DFT results

1. HfPtCuIn (space group F-43m), (110) surface, 6.8 Å film: DFT-LDA (remark: doubtful) density of states within about 0.2 eV of the Fermi level 0.673 states/eV per atom
2. Mg2Pt4Pd2B, (101) film, about 9 Å thick ({111} on the underlying cubic axes): DFT (PBEsol) (remark: doubtful) density of states within about 0.2 eV of the Fermi level 0.605 states/eV per atom
3. Mo₂IrNiGe₂ (space group P4̄m2): r2SCAN meta-GGA density of states within about 0.2 eV of the Fermi level 0.978 states/eV per atom
4. Y₄ScS₄ (110) (space group I4/m), 11.9 Å film: r2SCAN meta-GGA density of states within about 0.2 eV of the Fermi level 0.675 states/eV per atom
5. PdAu4Ag3 (space group I4/mmm), (100) surface, 6.1 Å film: r2SCAN+SOC density of states within about 0.2 eV of the Fermi level 0.305 states/eV per atom
6. Ti₃Ge (110) (space group Cmcm), 10.0 Å film: r2SCAN+SOC density of states within about 0.2 eV of the Fermi level 0.946 states/eV per atom
7. Ti₂In₅, slab model of the (100) surface, about 10 Å thick: HSE06 hybrid DFT (remark: doubtful: the cells may be in different spin or electronic states, so their differences needn't come from the stated change) density of states within about 0.2 eV of the Fermi level 0.583 states/eV per atom
8. RuRh₂Ga₃ (space group P4/mmm): MS1 density of states within about 0.2 eV of the Fermi level 0.268 states/eV per atom
9. Ga₃Al₂N₂Sb₃ (space group Cm): r2SCAN meta-GGA density of states within about 0.2 eV of the Fermi level 0.096 states/eV per atom
10. CoCu₄Al₅ (space group C2/m): MS0 density of states within about 0.2 eV of the Fermi level 0.317 states/eV per atom
11. Hf₄AuZnN₂ (112̄0) (space group P6̄m2), 8.0 Å film: r2SCAN+SOC density of states within about 0.2 eV of the Fermi level 0.512 states/eV per atom
12. Hf₂IrSi₂ (100) (space group Immm), 5.6 Å film: HSE12+SOC density of states within about 0.2 eV of the Fermi level 0.385 states/eV per atom
13. Cr₄AuGaC₂ (112̄0) (space group P6̄m2), 4.3 Å film: DFT (PBEsol) density of states within about 0.2 eV of the Fermi level 0.867 states/eV per atom, spin polarisation near the Fermi level 21.73 %, largest spin moment on one atom 0.870 μB
14. CaSc2Zn9 (space group C2/m), (100) surface, 12.8 Å film: BLYP density of states within about 0.2 eV of the Fermi level 0.629 states/eV per atom
15. VNi6Ge6 (space group P6/mmm), (10-11) surface, 11.3 Å film: r2SCAN meta-GGA density of states within about 0.2 eV of the Fermi level 0.593 states/eV per atom, spin polarisation near the Fermi level -30.96 %, largest spin moment on one atom 2.349 μB
16. InSb2Se (space group R3m): OFR2 density of states within about 0.2 eV of the Fermi level 0.404 states/eV per atom, mean Fermi velocity 5.765 10⁵ m/s
17. Mn₂Co₃Al (100) (space group Cmmm), 7.9 Å film: r2SCAN meta-GGA density of states within about 0.2 eV of the Fermi level 0.511 states/eV per atom, spin polarisation near the Fermi level 26.48 %, largest spin moment on one atom 3.620 μB
18. CoPt₂Ni (100) (space group I4/mmm), 5.7 Å film: DFT (PBEsol) density of states within about 0.2 eV of the Fermi level 1.526 states/eV per atom, spin polarisation near the Fermi level -50.50 %, largest spin moment on one atom 2.078 μB
19. La₆AgIn₅ (100) (space group Cmmm), 8.2 Å film: optPBE-vdW density of states within about 0.2 eV of the Fermi level 1.365 states/eV per atom
20. Au2In (space group I4/mcm), (101) surface, 9.1 Å film: GAM density of states within about 0.2 eV of the Fermi level 0.360 states/eV per atom
21. ThCd₂ (101̄1) (space group P6/mmm), 15.9 Å film: mBEEF (remark: doubtful) density of states within about 0.2 eV of the Fermi level 0.717 states/eV per atom
22. MgPtIn (110) (space group F4̄3m), 8.9 Å film: DFT (PBEsol) density of states within about 0.2 eV of the Fermi level 0.431 states/eV per atom
23. Ag₄Al₃, slab model of the (100) surface, about 11 Å thick ({211} on the underlying cubic axes), with Li for the outermost Ag: HSE12s density of states within about 0.2 eV of the Fermi level 0.303 states/eV per atom
24. Ti₂Cu₃Al (010) (space group Cmmm), 19.0 Å film: AM05 density of states within about 0.2 eV of the Fermi level 0.915 states/eV per atom, spin polarisation near the Fermi level 5.16 %, largest spin moment on one atom 0.540 μB
25. Fe4Pt4Ni (space group I4/mmm), (110) surface, 11.4 Å film: DFT (PBEsol) density of states within about 0.2 eV of the Fermi level 1.004 states/eV per atom, spin polarisation near the Fermi level -54.79 %, largest spin moment on one atom 3.108 μB
26. ordered Si₀.₅Sn₀.₅ (001) (space group I2₁3), 14.3 Å film, hydrogen-capped: DFT (PBEsol) density of states within about 0.2 eV of the Fermi level 0.178 states/eV per atom, surface energy relative to the bulk and H2 molecules 0.189 J/m²
27. CoAuSn₆ (space group R3̄): optPBE-vdW density of states within about 0.2 eV of the Fermi level 0.537 states/eV per atom
28. IrCo₇Ni₂ (space group C2/m): r2SCAN meta-GGA density of states within about 0.2 eV of the Fermi level 1.023 states/eV per atom, spin polarisation near the Fermi level -66.21 %, largest spin moment on one atom 1.916 μB
29. MnNi₂, slab model of the (001) surface, about 11 Å thick ({100} on the underlying cubic axes), with Fe for the outermost Mn: DFT (PBEsol) density of states within about 0.2 eV of the Fermi level 0.843 states/eV per atom, spin polarisation near the Fermi level -16.15 %, largest spin moment on one atom 3.194 μB
30. TaTe₂Br₂ (110) (space group C2/m), 11.1 Å film: HISS density of states within about 0.2 eV of the Fermi level 0.310 states/eV per atom
31. Ca₂Mg₃Ir (101̄0) (space group P6₃/mmc), 5.1 Å film: mBEEF (remark: doubtful) density of states within about 0.2 eV of the Fermi level 0.717 states/eV per atom
32. Sr2FeReO6 (space group I4/m), (100) surface, 8.3 Å film: DFT (PBEsol) (remark: doubtful) density of states within about 0.2 eV of the Fermi level 0.294 states/eV per atom, spin polarisation near the Fermi level -96.69 %, largest spin moment on one atom 3.139 μB